Simulation summary

| Formula | Theory | Remark | Result |
|---|---|---|---|
| P21/c Mg3P2O8(011) on P2/c YTaO4(001) | r²SCAN+rVV10 with HSE06 band edges | - | valence band offset of Mg3P2O8 with respect to YTaO4 0.63 eV; conduction band offset of Mg3P2O8 with respect to YTaO4 2.25 eV |
| ZnGeAs2(100) [I-42d]/GaP(100) [F-43m], coincidence cell 2 | r²SCAN+rVV10 with HSE06 band edges | not checked against measurements | valence band offset of ZnGeAs2 with respect to GaP 0.61 eV; conduction band offset of ZnGeAs2 with respect to GaP -0.58 eV |
| CuBr(100) [F-43m]/AlP(100) [F-43m], coincidence cell 2 | r²SCAN+rVV10 with HSE06 band edges | this method missed its lab check | valence band offset of CuBr with respect to AlP 0.54 eV; conduction band offset of CuBr with respect to AlP 0.46 eV |
| AlInP2(100) [P-4m2] [zincblende (110)]/CuInSe2(110) [I-42d] | hybrid DFT (HSE06) | not checked against measurements | valence band offset of AlInP2 with respect to CuInSe2 -0.37 eV; conduction band offset of AlInP2 with respect to CuInSe2 1.07 eV |
| RuSi(100) [P2_13]/CuNbO3(110) [C2/m] | r²SCAN+rVV10 with HSE06 band edges | - | valence band offset of RuSi with respect to CuNbO3 1.39 eV; conduction band offset of RuSi with respect to CuNbO3 -0.15 eV |
| Ca3SnO(110) [Pm-3m]/Rb2S(111) [Fm-3m] | r²SCAN+rVV10 with HSE06 band edges | - | valence band offset of Ca3SnO with respect to Rb2S 3.05 eV; conduction band offset of Ca3SnO with respect to Rb2S 0.33 eV |
| Sb2S3(100) [Pnma]/InGaAs2(001) [P-4m2] [zincblende (100)] | r²SCAN+rVV10 with HSE06 band edges | - | valence band offset of Sb2S3 with respect to InGaAs2 -1.60 eV; conduction band offset of Sb2S3 with respect to InGaAs2 -0.38 eV |
| SrTiO3(100) [Pm-3m]/Cu2ZnGeSe4(001) [I-42m] | r²SCAN+rVV10 with HSE06 band edges | - | valence band offset of SrTiO3 with respect to Cu2ZnGeSe4 -1.92 eV; conduction band offset of SrTiO3 with respect to Cu2ZnGeSe4 0.62 eV |
| Ba2ZrS4(001) [I4/mmm]/Cu3TaSe4(100) [P-43m] | r²SCAN+rVV10 with HSE06 band edges | - | valence band offset of Ba2ZrS4 with respect to Cu3TaSe4 -0.24 eV; conduction band offset of Ba2ZrS4 with respect to Cu3TaSe4 -1.27 eV |
| ZnAl2Te4(100) [I-4]/Li3PO4(101) [Pnma] | r²SCAN+rVV10 with HSE06 band edges | - | valence band offset of ZnAl2Te4 with respect to Li3PO4 1.32 eV; conduction band offset of ZnAl2Te4 with respect to Li3PO4 -4.45 eV |
| Cmcm DyCl3(001) on Amm2 BaTiO3(100) | r²SCAN+rVV10 with HSE06 band edges | 4f levels left out | valence band offset of DyCl3 with respect to BaTiO3 -1.57 eV; conduction band offset of DyCl3 with respect to BaTiO3 -0.30 eV |
| Fd-3m CoAl2O4(100) on Fm-3m GeTe(100) | r²SCAN+rVV10 with HSE06 band edges | - | valence band offset of CoAl2O4 with respect to GeTe -2.83 eV; conduction band offset of CoAl2O4 with respect to GeTe 1.98 eV |
| I4/mmm Sr2TiO4(001) on Fm-3m Na2S(111) | r²SCAN+rVV10 with HSE06 band edges | - | valence band offset of Sr2TiO4 with respect to Na2S 0.00 eV; conduction band offset of Sr2TiO4 with respect to Na2S -0.05 eV |
| CdTe(110) [F-43m]/Cu3TaS4(110) [P-43m] | r²SCAN+rVV10 with HSE06 band edges | - | valence band offset of CdTe with respect to Cu3TaS4 0.47 eV; conduction band offset of CdTe with respect to Cu3TaS4 -1.09 eV |
| Pnma LaYO3(100) on I4/mmm Ba2ZnN2(001) | r²SCAN+rVV10 with HSE06 band edges | - | valence band offset of LaYO3 with respect to Ba2ZnN2 -2.65 eV; conduction band offset of LaYO3 with respect to Ba2ZnN2 2.52 eV |
| Na2O(110) [Fm-3m]/LaOS(201) [Cmce] | r²SCAN+rVV10 with HSE06 band edges | - | valence band offset of Na2O with respect to LaOS -0.58 eV; conduction band offset of Na2O with respect to LaOS 0.50 eV |
| Mg2Si(111) [Fm-3m]/WSe2(0001) [P6_3/mmc] | r²SCAN+rVV10 with HSE06 band edges | - | valence band offset of Mg2Si with respect to WSe2 1.04 eV; conduction band offset of Mg2Si with respect to WSe2 0.17 eV |
| SrMoO4(001) [I4_1/a]/Si(100) [Fd-3m] | r²SCAN+rVV10 with HSE06 band edges | - | valence band offset of SrMoO4 with respect to Si -3.63 eV; conduction band offset of SrMoO4 with respect to Si 0.44 eV |
| P63/mmc BaAgP(0001) on P63/mmc MoSe2(0001) | r²SCAN+rVV10 with HSE06 band edges | - | valence band offset of BaAgP with respect to MoSe2 1.02 eV; conduction band offset of BaAgP with respect to MoSe2 0.36 eV |
| I41/amd TbAsO4(100) on Cmcm CaPtO3(010) | r²SCAN+rVV10 with HSE06 band edges | 4f levels left out | valence band offset of TbAsO4 with respect to CaPtO3 -4.53 eV; conduction band offset of TbAsO4 with respect to CaPtO3 -1.64 eV |
| IrAs3(100) [Im-3]/LaCuOSe(100) [P4/nmm] | r²SCAN+rVV10 with HSE06 band edges | - | valence band offset of IrAs3 with respect to LaCuOSe 0.96 eV; conduction band offset of IrAs3 with respect to LaCuOSe -0.94 eV |
| Te3SeO8(001) [P-1]/AlInP2(100) [P-4m2] [zincblende (110)] | r²SCAN+rVV10 with HSE06 band edges | - | valence band offset of Te3SeO8 with respect to AlInP2 -1.98 eV; conduction band offset of Te3SeO8 with respect to AlInP2 -0.25 eV |
| P4/nmm SnO(001) on F-43m ScNiSb(100) | r²SCAN+rVV10 with HSE06 band edges | - | valence band offset of SnO with respect to ScNiSb -0.46 eV; conduction band offset of SnO with respect to ScNiSb -0.57 eV |
| La2Si2O7(011) [P2_1/c]/HfZrO4(001) [P-1] [baddeleyite (001)] | r²SCAN+rVV10 with HSE06 band edges | - | valence band offset of La2Si2O7 with respect to HfZrO4 0.69 eV; conduction band offset of La2Si2O7 with respect to HfZrO4 2.27 eV |
| R-3m CaGa2As2(11-20) on P-4m2 AlInAs2(100) [zincblende (110)] | r²SCAN+rVV10 with HSE06 band edges | - | valence band offset of CaGa2As2 with respect to AlInAs2 1.33 eV; conduction band offset of CaGa2As2 with respect to AlInAs2 0.33 eV |
| GaP(111)B [F-43m]/GaAs(111)A [F-43m], coincidence cell 3 | hybrid DFT (HSE06) | not checked against measurements | valence band offset of GaP with respect to GaAs -0.52 eV; conduction band offset of GaP with respect to GaAs 0.36 eV |
| P-4m2 AlInAs2(112) [zincblende (110)] on P-4m2 AlGaAs2(100) [zincblende (110)], fit 3 | hybrid DFT (HSE06) | not checked against measurements | valence band offset of AlInAs2 with respect to AlGaAs2 0.15 eV; conduction band offset of AlInAs2 with respect to AlGaAs2 -0.20 eV |
| BiVO4(010) [C2/c]/Zr3GeO8(001) [I-42m] | r²SCAN+rVV10 with HSE06 band edges | - | valence band offset of BiVO4 with respect to Zr3GeO8 0.80 eV; conduction band offset of BiVO4 with respect to Zr3GeO8 -1.77 eV |
| R3m MoS2(0001) on P-3m1 SnS2(0001) | r²SCAN+rVV10 with HSE06 band edges | - | valence band offset of MoS2 with respect to SnS2 1.63 eV; conduction band offset of MoS2 with respect to SnS2 0.76 eV |
| SrMg2Sb2(0001) [P-3m1]/AgBr(111) [Fm-3m] | r²SCAN+rVV10 with HSE06 band edges | - | valence band offset of SrMg2Sb2 with respect to AgBr 1.58 eV; conduction band offset of SrMg2Sb2 with respect to AgBr 0.93 eV |
| Ba4Sb2O(101) [I4/mmm]/SrMg2Sb2(0001) [P-3m1] | r²SCAN+rVV10 with HSE06 band edges | - | valence band offset of Ba4Sb2O with respect to SrMg2Sb2 0.18 eV; conduction band offset of Ba4Sb2O with respect to SrMg2Sb2 -0.15 eV |
| Mg2NF(001) [I4_1/amd]/InGaO3(11-20) [P6_3/mmc] | r²SCAN+rVV10 with HSE06 band edges | - | valence band offset of Mg2NF with respect to InGaO3 1.34 eV; conduction band offset of Mg2NF with respect to InGaO3 1.72 eV |